{"formula": "PtCoFe₂La₂B₄", "sg": "C222, #21", "case": "-1.5% uniaxial strain along [001]", "xc": "DFT (r2SCAN)", "average DOS within approximately ±0.2 eV of the Fermi level [states/eV per atom]": 0.472, "energy relative to the unstrained structure [meV/atom]": 3.055, "uniaxial stress σ (positive in tension) [GPa]": -4.594}
{"formula": "Ga₃Co₄Nb", "sg": "I4/mmm, #139", "xc": "rSCAN", "average DOS within approximately ±0.2 eV of the Fermi level [states/eV per atom]": 0.296, "spin polarization near the Fermi level [%]": 19.01, "maximum local spin moment [Bohr magnetons]": 0.813}
{"formula": "MnMo₂", "sg": "I4/mmm, #139", "xc": "r2SCAN+SOC", "remark": "not the ground state", "average DOS within approximately ±0.2 eV of the Fermi level [states/eV per atom]": 1.046, "maximum local spin moment [Bohr magnetons]": 3.133, "maximum absolute site-resolved orbital moment m_orb [Bohr magnetons]": 0.014}
{"formula": "NiLi₂Sr", "sg": "Cmcm, #63", "xc": "DFT (r2SCAN)", "average DOS within approximately ±0.2 eV of the Fermi level [states/eV per atom]": 0.397, "G_H [GPa]": 14.34, "polycrystalline Young's modulus (Hill) [GPa]": 36.32, "Voigt-Reuss-Hill Poisson ratio ν_VRH": 0.266, "longitudinal wave speed c_L in a polycrystal [km/s]": 3.893, "aggregate shear-wave velocity V_S [km/s]": 2.198}